Simulation summary

| compound | symmetry | system | method | remark | result |
|---|---|---|---|---|---|
| Y7Rh3 | #186 | neutral missing Y atom (VY) (site 1 of 3), 40-atom cell, Y-rich | PBEsol | - | ΔEf 2.5 eV |
| ScNiSn | #189 | - | HSE06 | - | average DOS within approximately ±0.2 eV of the Fermi level 0.264 states/eV per atom |
| Sc2ZrN3 | #71 | - | MS-B86bl | doubtful: it includes the strain energy of another functional's geometry | formation energy from the elements -1.8 eV atom⁻¹ |
| TiNbMo2N4 | #187 | - | HISS | - | average DOS within approximately ±0.2 eV of the Fermi level 0.290 states/eV per atom |
| Na2TlNbO4 | I-42m | (100) surface, 14.7 Å film | vdW-DF3-opt1 | - | IP 6.3 eV |
| MgHfPtZn | #216 | - | PBEsol | without LO-TO splitting | ω_max(Γ) 271 cm^-1 |
| Ba2Ag4Ga3Al | #21 | substitutional Cu on the Ag site (CuAg) (site 1 of 3), 1 in 12 | PBEsol | - | lattice parameter a 6.352 Å; lattice parameter b 6.513 Å; c-axis lattice parameter 10.79 Å; mean distance between the dopant and its 4 nearest neighbours 2.481 Å; change in cell volume per atom -1.069 % |
| LuH2O2Cl | P21/m | (010) surface, 6.9 Å film | HSE06 | - | computed band-gap energy 6.0 eV |
| IrRh3(100) surface | #139 | 7.6 Å film | LDA | - | work function 5.6 eV |
| ZrTaCo4 | #216 | substitutional Y on the Zr site (YZr), 1 in 4 | r2SCAN | - | average DOS within approximately ±0.4 eV of the Fermi level 1.008 states/eV per atom; DOS spin polarization near EF -0.51 %; total spin magnetic moment of the cell 19.22 μ_B; maximum spin magnetic moment on a single atom 1.460 μ_B |
| LiAgAl2Se4 | I-4 | - | PET-OMAD-S (machine-learned potential) | - | Voigt–Reuss–Hill shear modulus 17.53 GPa; polycrystalline Young's modulus (Hill) 46.78 GPa; stiffness matrix element C11 64.23 GPa; stiffness matrix element C12 38.19 GPa; stiffness matrix element C13 40.18 GPa; stiffness matrix element C33 58.96 GPa |
| InGa6As3Sb4 | #44 | neutral missing Sb atom (VSb) (site 1 of 4), 28-atom cell | LDA | - | computed electronic gap between occupied and empty levels 0.000 eV |
| Y3Fe2B2N3 | #139 | neutral missing Fe atom (VFe), 50-atom cell, from the pure elements | SCAN+rVV10 | doubtful: it includes the strain energy of another functional's geometry | ΔEf 2.6 eV |
| SrNi3Si2 | #194 | neutral missing Si atom (VSi), 36-atom cell | MS-B86bl | - | average DOS within approximately ±0.4 eV of the Fermi level 0.523 states/eV per atom |
| epsilon-tantalum mononitride | #189 | substitutional La on the Ta site (LaTa) (6-fold site), 1 in 18 | TM | - | average DOS within approximately ±0.4 eV of the Fermi level 0.138 states/eV per atom |
| β-strontium orthosilicate | - | - | HSE06 | - | computed largest energy gap near the Fermi level 6.310 eV; computed electronic gap between occupied and empty levels 6.310 eV |
| L12 Pt3Sn(111) surface | - | 9.3 Å film | r2SCAN | - | computed band-gap energy 0.0 eV |
| Y5Rh2O12 | C2/m | - | HSE06 | - | formation energy from the elements -2.7 eV atom⁻¹ |
| Ti2WSi2 | - | (101) thin film, about 11 Å thick (on the ordered crystal's own axes) | r2SCAN | - | work function 4.0 eV |
| Sc7Te | #63 | substitutional S on the Te site (STe), 1 in 4 | SG4 | - | average DOS within approximately ±0.4 eV of the Fermi level 1.353 states/eV per atom |
| Ag2ZnSiO4 | Pc | Re substituting for Zn, 1 in 4 | r2SCAN | doubtful: two programs disagree under PBEsol | total spin magnetic moment of the cell 3 μ_B; maximum spin magnetic moment on a single atom 1.609 μ_B |
| Li4S3OH4 | #6 | - | HSE06 | - | formation energy from the elements -1.0 eV atom⁻¹ |
| HCdOF | #31 | - | r²SCAN+rVV10 | - | computed band-gap energy 2.5 eV |
| scandium arsenide (ScAs) | #194 | substitutional Ti on the Sc site (TiSc), 1 in 16 | r2SCAN | - | substitution energy E_sub 1.3 eV |